At the HSE06 level, Mo2W2SeTe7 [Cm, monoclinic] (+1% (100) biaxial strain) shows a calculated smallest direct gap of 1.172 eV.
At the r2SCAN level, MoV2SrO8 [C2/m, monoclinic] (-0.75% (010) biaxial strain) shows a longest distance from Mo to its first shell of neighbours of 1.974 Å and a strain normal to the (010) plane of 0.724 %.
According to PET-MAD-S 1.6 (machine-learned potential), AgScKFrCl6 [F-43m, cubic] has a formation energy of -2.1 eV/atom.
According to r2SCAN, Zn5MnZrHf5 [Imm2, orthorhombic] has a lattice constant a of 4.624 Å, a lattice constant b of 13.82 Å, a lattice constant c of 6.544 Å, a density of 10.85 g/cm³ and a mean distance to the nearest neighbour of 2.783 Å.